Calculated properties

Cd2ZnS2Te (Imm2) by Stillinger-Weber (force field) -> lowest optical phonon frequency at Γ (imaginary shown as negative) 84.39 1/cm